crystal & system & theory & remark & energy of segregation from the same kind of site in bulk NiSi to the most stable site (negative if bound) [eV] \\
\hline
Al replacing Ni at a (011) twin boundary in NiSi (MnP-type) & with 1.51 solute atoms per square nanometre & PBEsol & not checked against measurements & -0.67 \\